DFT results

[DFT-r2SCAN] ordered InAs0.6Sb0.4(100) (space group I-4m2), 4.4 Å thick film: surface energy = 0.4 J/m²
[DFT-PBEsol] MnS(001) (space group Fm-3m), 7.4 Å thick film (remark: not the ground state): mean density of states in a window of roughly ±0.2 eV centred on EF = 0.431 states/eV per atom, spin polarization around the Fermi energy = -2.82 %, maximum local spin moment = 4.099 μB
[DFT-r2SCAN] ordered Mg0.4Zn0.6O (space group Cm): lattice parameter a = 10.67 angstrom, lattice constant b = 3.232 angstrom, lattice parameter c = 7.891 angstrom, cell angle beta (conventional cell) = 119.6 deg
[DFT-PBE] B1 RbCl(001), 16.4 Å thick film: ionization potential = 6.0 eV
[SevenNet-l3i5 (machine-learned potential)] SnIn3Au2 (space group R3m), neutral Au monovacancy (V_Au) (next to 7 In and 1 Sn), supercell size: 24 atoms, reference: pure elements: energy of formation = 0.9 eV
[DFT-PBEsol] WMo3S8 (space group Pmm2), neutral S-on-Mo antisite (site 3 of 3), 24-atom cell, from the pure elements (remark: doubtful: it includes the strain energy of another functional's geometry): energy of formation = 6.0 eV
[r2SCAN+rVV10] ordered Sn0.25Si0.75 (space group P3m1), Ga incorporated on the Sn sublattice (Ga_Sn), 1-in-9 replacement (remark: doubtful: it includes the strain energy of another functional's geometry): ΔE_sub = -0.4 eV
[PET-OMat-S (machine-learned potential)] Al3In2CuO8 (space group P1), Hg incorporated on the In sublattice (Hg_In) (site 2 of 2), 1-in-4 replacement: ΔE_sub = 2.8 eV
[DFT-PBE] Si2CGe (space group P3m1), P incorporated on the C sublattice (P_C), 1-in-9 replacement: mean density of states in a window of roughly ±0.4 eV centred on EF = 0.160 states/eV per atom
[DFT-PBEsol] Al5P3N2(11-20) (space group R3m), 3.6 Å thick film (remark: doubtful: it includes the strain energy of another functional's geometry): surface energy = 0.5 J/m²
[HSE03] H2FeO2, Co incorporated on the Fe sublattice (Co_Fe) in a sheet, 1-in-7 replacement (remark: doubtful: the result may owe much to the strain of another method's geometry): electron affinity = 1.3 eV
[DFT-PBEsol] NiCoGeSi(010) (space group Pmn21), 10.5 Å thick film: E_vac − EF = 4.8 eV
[HSE06@PBE] ordered Ge0.5Si0.5O2 (space group P21), neutral O monovacancy (V_O) (site 3 of 4), 24-atom supercell: calculated width of the largest electronic gap close to EF = 5.414 eV, calculated E_LUMO − E_HOMO = 5.414 eV
[DFT-PBE] Pd3In (space group Pm-3m), (111) surface, 9.1 Å film: mean density of states in a window of roughly ±0.2 eV centred on EF = 0.758 states/eV per atom
[r2SCAN+rVV10] ordered Hf0.5Zr0.5SeTe (space group P-3m1), Ti incorporated on the Hf sublattice (Ti_Hf), 1-in-4 replacement (remark: doubtful): mean density of states in a window of roughly ±0.4 eV centred on EF = 0.240 states/eV per atom
[DFT-r2SCAN] VTiO4(100) (space group P-421m), 9.1 Å thick film (remark: doubtful: it includes the strain energy of another functional's geometry): surface energy = 0.7 J/m²
[DFT (LDA)] CdCaSi2O6 (space group C2/c), neutral Cd monovacancy (V_Cd), 40-atom supercell (remark: doubtful: the moment doesn't fit the electron count, so bands are partly filled on this k-mesh): cell spin magnetic moment = 0.969 μB, maximum local spin moment = 0.205 μB
[DFT-r2SCAN] Si2C (space group Fd-3m): cell volume per atom = 11 Å3/atom
[DFT-PBE] TaMoO4 (space group P21/c), (001) surface, 7.4 Å film: average nearest-neighbor distance ⟨dNN⟩ = 1.955 angstrom, slab thickness between the outermost nuclei = 7.631 angstrom, minimum interatomic distance = 1.895 angstrom
[DFT-PBE] InN: lattice parameter a = 3.580 angstrom, lattice parameter c = 5.789 angstrom [expt.: a = 3.54 Å (wurtzite, 298 K)]
[DFT-PBEsol] anatase IrO2 (space group I41/amd), (001) surface, 4.8 Å film: surface energy = 1.5 J/m²
[r2SCAN+rVV10] AlBNP (space group P3m1), Pb incorporated on the Al sublattice (Pb_Al), 1-in-9 replacement (remark: doubtful: it includes the strain energy of another functional's geometry): ΔE_sub = 4.8 eV
[SevenNet-0 (machine-learned potential)] SnSi2Ge3 (space group I-4m2): C44 = 18.44 GPa
[DFT-PBE] TaSiC2 (space group P63mc), neutral antisite Si on the Ta sublattice (Si_Ta), 32-atom supercell: mean radial shift ⟨Δr⟩ of the defect's first neighbours (negative if inward) = -0.168 angstrom, largest displacement of a host atom = 0.215 angstrom
[BLYP] Ti3C2F (space group P-4m2), N substituting for C, 25% N: mean density of states in a window of roughly ±0.4 eV centred on EF = 0.747 states/eV per atom
[DFT-PBEsol] cubic Laves phase Ir2Sr, Ag incorporated on the Ir sublattice (Ag_Ir), 1-in-16 replacement: ΔE_sub = -0.1 eV
[DFT-r2SCAN] anti-CdI2-type Ta2C(10-10), 13.4 Å thick film: mean density of states in a window of roughly ±0.2 eV centred on EF = 0.554 states/eV per atom
[DFT-PBEsol] Cu, Au on a lattice site (Au_Cu), 1-in-27 replacement (remark: doubtful: the k-mesh, or the interpolation on it, may be too coarse): mean density of states in a window of roughly ±0.4 eV centred on EF = 0.295 states/eV per atom
[rev-vdW-DF2] WNbSe3Te (space group P3m1), neutral Te monovacancy (V_Te), 24-atom supercell (remark: doubtful): mean density of states in a window of roughly ±0.4 eV centred on EF = 0.493 states/eV per atom
[DFT (LDA)] Hf2ZrSe5Te (space group Cm), sheet, 1 layer (remark: doubtful: it includes the strain energy of another functional's geometry): E_form = -1.2 eV atom⁻¹
[DFT (LDA)] NbS2Br2 (space group P-1), 2D form, 1-layer: ionization potential = 5.8 eV
[DFT-PBE] La2CoNi (space group R3m): lattice parameter a = 4.036 angstrom, lattice parameter c = 22.11 angstrom, theoretical density = 6.315 g/cm³, average nearest-neighbor distance ⟨dNN⟩ = 2.666 angstrom, minimum interatomic distance = 2.330 angstrom